DFT results

HSE06 run on MgTiO3 (magnesium titanate), neutral vacant O site in a sheet, supercell of 30 atoms finished: calculated widest band gap in the vicinity of the Fermi level = 4.379 eV, calculated energy gap between occupied and unoccupied states = 0.209 eV
GGA-PBEsol run on cubic Cs3AlF6 [Fm-3m], (110) surface, 13.0 Å film finished: electron affinity χ = 1.35 eV
r²SCAN run on hexagonal lanthanum chloride, neutral Li interstitial, La-rich limit, 24-atom supercell finished: ΔE_f = -0.08 eV
optB88-vdW run on monoclinic Co2NiSi6 [C2/m], substitutional Sn impurity at the Si site (next to 4 Co), site fraction 1/24 finished: DOS within ~0.4 eV of E_F = 0.246 states/eV per atom